Simulation summary

Compound & Symmetry & Method & E_form [eV per atom] \\
\hline
orthorhombic Na4Au2PSb & Amm2 & PBEsol & -0.43 \\